{"compound": "tetragonal Mo2O5", "space_group": "P4/n", "method": "r2SCAN+U", "heat of formation [eV/atom]": -1.8}
{"compound": "trigonal Ta3Fe8Al", "space_group": "P3m1", "method": "r²SCAN", "minimum swap energy ΔE_swap over pairs of unlike atoms [eV]": -0.26}
{"compound": "orthorhombic ZrPdIn2", "space_group": "Cmcm", "system": "interstitial H atom (H_{i})", "method": "r²SCAN", "remark": "in a cell of 16 atoms", "E_bind (single H interstitial) [eV]": 0.06, "relaxation volume Ω_rel of an interstitial hydrogen atom [Å³]": 1.7}
{"compound": "monoclinic Ga2AlTe3", "space_group": "C2/m", "system": "neutral Al vacancy (V_{Al}), Al-rich chemical potentials", "method": "r2SCAN+rVV10", "energy of formation [eV]": 2.1}
{"compound": "rhombohedral Ti5Sn2N3", "space_group": "R-3m", "system": "dilute solid solution of silicon", "method": "r²SCAN", "solution energy of Si on the N site [eV]": 1.27, "solution energy of Si on the N site at saturation [eV]": 2.48, "volume change per Si atom substituting for N [Å³]": 14.7}
{"compound": "keithconnite (Pd20Te7)", "system": "(11-20) slab", "method": "r2SCAN+rVV10", "remark": "perhaps lowered by a distortion", "specific surface energy [J/m2]": 1.1}
{"compound": "rhombohedral Tl3SbS3", "space_group": "R3m", "method": "HSE", "calculated VBM–CBM gap [eV]": 2.2, "experiment": "band gap = 1.48 eV (direct)"}
{"compound": "MgCo", "space_group": "Fd-3m", "system": "(111) surface", "method": "r²SCAN", "oxygen adsorption energy calculated with the r²SCAN functional [eV]": -2.01, "carbon adsorption energy calculated with the r²SCAN functional [eV]": 1.58, "E_ads(C) − E_ads(O) (r2SCAN) [eV]": 3.592}
{"compound": "orthorhombic YPtZn", "space_group": "Pnma", "system": "(210) slab", "method": "r²SCAN", "remark": "on (210), next to Pt and Y", "final-state energy for CH4 dissociation onto adjacent sites (r2SCAN) [eV]": 0.22}
{"compound": "tetragonal KCuF4", "space_group": "I4/mcm", "method": "r2SCAN+U", "elongation of the crystal's equilibrium form": 1.334, "ECS flatness": 1, "Wulff area ratio A_{hkl}/A_total for the dominant form [%]": 41, "surface energy weighted by Wulff facet area fractions [J/m2]": 0.26, "ΔE_f (5 nm particle) [eV/atom]": -2.071, "Wulff shape sphericity Ψ": 0.92}
{"compound": "cubic Mo3Zn3N", "space_group": "Fd-3m", "method": "r²SCAN", "surface energy γ of the lowest-energy face in its most stable termination [J/m2]": 1.71, "WF of the most easily formed facet in its most stable termination [eV]": 4.60}
{"compound": "orthorhombic Ca2In2O5", "space_group": "Ima2", "method": "r²SCAN", "ionisation energy of a hydrogen-like donor [meV]": 37.3, "effective Bohr radius of a hydrogenic donor [Å]": 14.5, "static permittivity ε_s in the screened Coulomb potential of a point charge": 13.2}
{"compound": "hexagonal ZrMoN2", "space_group": "P-6m2", "method": "r²SCAN", "heat of formation [eV/atom]": -1.0}
{"compound": "triclinic K2SnSe3", "space_group": "P-1", "method": "HSE", "total magnetic moment per atom [μB/atom]": 0.0}
{"compound": "rhombohedral AlSiPo", "space_group": "R-3m", "method": "r²SCAN", "V/N [Å³/atom]": 29}
{"compound": "half-Heusler HoAuPb", "method": "r²SCAN", "heat of formation [eV/atom]": -0.8}